Within TPSS, Ta$_2$WMoN$_4$ (tantalum tungsten molybdenum nitride) (space group P3m1, #156) (at 8 gigapascals) is found to have a calculated band gap of 0.00 eV.
Within SCAN+rVV10, TaNbS$_4$ (tantalum niobium sulfide) (space group P$\bar{3}$m1, #164) (-2% (0001) biaxial strain) is found to have a calculated band gap of 0.00 eV.
Pb$_3$ZnSeTe$_3$ (space group P3m1, #156) was studied in PBEsol, where its calculated band gap equals 0.53 eV.
Within HSE06, CdCN2 (space group R-3m) is found to have a calculated band gap of 3.63 eV.